Computed values

Q: What does r²SCAN give for MoNi9Ge2 (P4/mmm)?
A: The interband ε2 (3 eV) is 15 and the interband ε2 (5 eV) is 8.0.